Computed values

formula, symmetry, case, functional, remark, maximum zone-center phonon frequency (no LO-TO splitting) [cm-1]
Fr2NaBiH2F4, I4/mmm, -, DFT-r2SCAN, without LO-TO splitting, 1192
rhombohedral Ga3Al4P6Bi, R3m, -, DFT-PBEsol, without LO-TO splitting, 446
tetragonal ordered MgSi0.5Ge0.5Bi2, I-4, -, DFT-r2SCAN, without LO-TO splitting, 296
orthorhombic Zr-Ni compound ZrNi5, Cmmm, +1.6% uniaxial strain along [010], EAM (force field), without LO-TO splitting, 315
L21 MnCo2Si, -, -0.5% biaxial strain in the (001) plane, PET-OMat-S (machine-learned potential), without LO-TO splitting, 307
tetragonal titanium niobium nitride TiNb2N, P4/nmm, -, HSE12s, without LO-TO splitting, 655
tetragonal ordered Hf0.5Ti0.5Al, P4/mmm, -, DFT-HSE06, without LO-TO splitting, 313
zinc-blende BeS, F-43m, +3% biaxial strain in the (001) plane, DFT-r2SCAN, without LO-TO splitting, 532
tetragonal Al-W-Mo compound AlW2Mo5, I4/mmm, -, PET-OMat-S (machine-learned potential), without LO-TO splitting, 317
hexagonal tungsten aluminum carbide W2AlC, P6_3/mmc, -0.75% biaxial strain in the (10-10) plane, DFT-r2SCAN, without LO-TO splitting, 698
triclinic AlBrI2, P-1, -, PET-OMAD-S+D3(BJ) (machine-learned potential), without LO-TO splitting, 421
orthorhombic Sc-Ni-Cu compound Sc3NiCu2, Cmmm, at 8 GPa, DFT-HSE06, without LO-TO splitting, 267
triclinic CuAuCdGeS3Te, P1, -, DFT-PBEsol, without LO-TO splitting, 348
BaCu4As2, Cmmm, -1.2% biaxial strain in the (100) plane, DFT-r2SCAN, without LO-TO splitting, 257
rhombohedral B5P3Sb2, R3m, +1% biaxial strain in the (0001) plane, DFT-r2SCAN, without LO-TO splitting, 789
cubic Ru-Pt compound Ru3Pt, Pm-3m, -, DFT-r2SCAN, without LO-TO splitting, 187